Calculated properties

Task: estimate the HSE06 ΔSCF on r2SCAN geometries result for a Ga atom (neighbours O at 1.82, 1.84 and 1.87 Å; H at 1.61 Å; nearest metal Ga at 3.04 Å; 1.61 Å from the defect) at an O vacancy holding two H (charge 0; as two H on metals; the missing O was bonded to 2 In and 1 Ga; nearest metals Ga at 1.8 Å, In at 2.3 Å, In at 2.4 Å, Ga at 3.2 Å and Ga at 3.4 Å) in low-density amorphous structure of InGaZnO4 at 5.24 grams per cubic centimetre (remark: not checked against measurements; a learned potential made the glass).
Answer: ΔEB(Ga 2p) with respect to the pristine-film Ga average 0.21 eV

Task: estimate the r2SCAN ΔSCF on r2SCAN+rVV10 geometries result for an O atom (in C4H10AlO4; bonded to H and O) of the adsorbed product of the step O-AlMe(OiPr)* + O3 → O-AlMe(OCMe2-OOOH)* (earlier: AlMe2(OiPr) monomer binds at O-H and loses Me as CH4) on (101) surface of α-cristobalite SiO2 with a single-silanol density of 4.9 nm⁻² (coverage 0.61 per nm²) (remark: not checked against measurements; the product may have lower forms; less sure, as electrons probably drifted into a level that the hole pulls down).
Answer: ΔEB(O 1s) relative to O-bound O in O3 gas -2.58 eV and O 1s final-state shift with respect to O bound to O in gas-phase O3 -1.27 eV

Task: estimate the HSE06 on r2SCAN+rVV10 geometries result for polar orthorhombic (Pca21) Hf0.5Zr0.5O2 with Al on 6.25% of the cation sites, Si on 3.12% of the cation sites and compensating vacancies on 1.56% of the O sites (stress-free, one quasi-random Zr15Hf14Al2SiO63 cell, uniform polarization reversal through the tetragonal structure) (remark: not checked against measurements; the polar phase is strongly distorted; the tetragonal structure is distorted; the reversed state isn't stable).
Answer: barrier to reach the tetragonal phase 11.6 meV per formula unit

Task: estimate the transition-state theory on rev-vdW-DF2//r2SCAN+rVV10 result for the reaction O-[C3H9Si]* + Hf(NMe2)4 → O-Hf(NMe2)3* + [C3H9Si]NMe2 (Hf(NMe2)4 = tetrakis(dimethylamido)hafnium) at a full inhibitor layer of (dimethylamino)trimethylsilane (bound by SiMe3(NMe2) + H* → SiC3H9* + C2H7N; 2.0 per nm²), less one molecule per cell, on OH- and NH-terminated β-Si3N4(0001) (6.0 OH/nm², 6.0 NH/nm²) (1.50 nm² cell, gas at 10 Pa) (remark: not checked against measurements; an unconfirmed saddle; the separated products may be too high; the slab has a lower form; with estimated vibrations).
Answer: log10(r_net / s⁻¹) per site at 150 °C, competing reactions neglected -19.9, log10(r_net / s⁻¹) per site at 250 °C, competing reactions neglected -16.7 and log10(r_net / s⁻¹) per site at 350 °C, competing reactions neglected -14.5

Task: estimate the PBE0-D3(BJ)//ωB97X-D3(BJ) result for the gas-phase oxidative addition RhCp + CH4 → RhH(CH3)Cp (remark: the same calculation in ωB97M-V missed its lab check on activation energies; DFT didn't confirm the whole path; part of the path wasn't followed, so the barrier may be higher).
Answer: enthalpy of the transition state at 298 K relative to the separated reactants for step 2 of 2 on the triplet pathway 15.8 kJ mol⁻¹

Q: What does r2SCAN+rVV10 give for a free-standing rutile (P42/mnm) TiO2(001) slab with 3 cation layers (bare, held to its symmetry) (remark: not checked against measurements; keeps its phase only while its symmetry is held)?
A: The mean bond length in cation plane 1 from each surface, averaged over both sides is 1.849 Å and the mean bond length in cation plane 2 from each surface, averaged over both sides is 1.996 Å.

Task: estimate the HSE06 on r2SCAN geometries result for a Ga atom (bonded to 4 O; 2.78 Å from the defect) at an O vacancy (charge +2; the missing O was bonded to 1 Ga and 2 Zn; nearest metals Zn at 2.4 Å, Zn at 2.6 Å, Ga at 2.8 Å, Ga at 3.4 Å and Ga at 3.4 Å) in In-Ga-Zn oxide (amorphous, 1:3:2 metal atomic ratio) (remark: such values missed their lab check; a learned potential made the glass).
Answer: gallium-71 quadrupolar coupling C_Q 33.7 MHz

Q: What does GGA-PBEsol give for a pseudomorphic monolayer of Ir on Rh(111) (remark: the added element's arrangement is assumed)?
A: The work function φ is 5.62 eV.

Q: What does HISS + transition-state theory with a kT/h prefactor give for V_O near the a-Al2O3/a-SiO2 interface (1.2 Å into the amorphous Al2O3 from interface 1, total charge +2, reaction: H in the O vacancy + H on a nearby anion → the vacancy + H2) (remark: one path at one site in one model; more than one step, with one saddle converged; the reactants have a lower arrangement; not checked against measurements)?
A: The log10 of the forward rate constant (s⁻¹) from the ZPE-corrected barrier at 125 °C is 6.3 and the log10 of the forward rate constant (s⁻¹) from the ZPE-corrected barrier at 400 °C is 9.3.

Q: What does ωB97M-V//ωB97X-D3(BJ) give for the reaction WO2(OH)⁺(g) → WO2⁺(g) + OH(g) (remark: not checked against measurements)?
A: The 0 K dissociation energy is 4.94 eV.

Q: What does r²SCAN give for W_B in c-boron nitride (remark: the spin is unsure)?
A: The on-site magnetic moment of W in the 0 charge state, integrated over the PAW sphere is 0.86 μ_B.

Task: estimate the transition-state theory on r2SCAN+rVV10 result for MoCl5 adsorbed on a full inhibitor layer of (dimethylamino)trimethylsilane (bound by SiMe3(NMe2) → SiC3H9* + C2H6N*; 0.8 per nm²) on clean amorphous HfO2 (1.19 nm² cell) (remark: not checked against measurements; one patch of a glass that a learned potential made; with estimated vibrations).
Answer: Arrhenius activation energy Ea,des for desorption of the intact molecule, T = 400 °C 2.97 eV, lg(A/s⁻¹) for desorption of the undissociated molecule, T = 400 °C 16.8, lg(k_des/s⁻¹), molecular desorption, T = 250 °C -11.9, lg(k_des/s⁻¹), molecular desorption, T = 400 °C -5.4 and lg(k_des/s⁻¹), molecular desorption, T = 550 °C -1.4

Task: estimate the transition-state theory on rev-vdW-DF2//r2SCAN+rVV10 result for the reaction Ru(tmm)(CO)3 → Ru(tmm)(CO)2* + CO (Ru(tmm)(CO)3 = tricarbonyl(trimethylenemethane)ruthenium) at a full inhibitor layer of acetic acid (bound by AcOH + OH* → C2H3O2* + H2O; 3.8 per nm²), less one molecule per cell, on disordered RuO2 layer on Ru(0001), with 3.8 OH per nm² (a model of ruthenium's native oxide) (1.57 nm² cell, gas at 10 Pa) (remark: not checked against measurements; from a constrained structure, not a true saddle; its electronic state is in doubt; one patch of a glass that a learned potential made; the reference layer relaxed to a lower form; the true top may be higher; with estimated vibrations).
Answer: log10(r_net / s⁻¹) per site at 150 °C, competing reactions neglected -12.7, log10(r_net / s⁻¹) per site at 250 °C, competing reactions neglected -10.5 and log10(r_net / s⁻¹) per site at 350 °C, competing reactions neglected -9.0

Q: What does r2SCAN ΔSCF on r2SCAN+rVV10 geometries give for a surface Ru atom (bonded to 6 Al and 4 Ru, and to O and C of the adsorbate; 0.1 Å above the adsorbate-free surface's top heavy atom; one of 2 alike) beside reacted tricarbonyl(2,3-dimethylbutadiene)ruthenium (split into C8H10O2Ru (on Al and Ru) and CO (on Ru)) on bare, unpassivated (110) RuAl (coverage 1.00 per nm²) (remark: its lab check passed, but had no case like this; other products may be lower)?
A: The Ru 3d5/2 binding energy shift relative to the substrate peak is 0.21 eV, the Ru 3d5/2 CLS in the initial-state approximation, relative to the substrate peak is 0.31 eV and the final-state (screening) contribution to the Ru 3d5/2 binding energy shift from the substrate line is -0.10 eV.

Q: What does HISS give for Cl_i defect in amorphous In-Ga-Zn oxide, cation ratio In:Ga:Zn = 5:1:6 (at a site where it rests at charge -1 as a chloride ion, with Cl bonded to Zn at 2.31 Å, Zn at 2.37 Å, In at 2.98 Å, Fermi level at the conduction band minimum, against ½Cl2) (remark: a learned potential made the glass; not checked against measurements; one site in one model)?
A: The formation energy in charge state -1 is -1.23 eV.

Task: estimate the ωB97X-D3(BJ) result for gaseous Al(O2CH)⁺ (doublet, cation of: (formato)aluminium).
Answer: ZPE 0.665 eV, harmonic wavenumber of the lowest-frequency vibration 337 cm-1 and largest harmonic wavenumber 3180 cm-1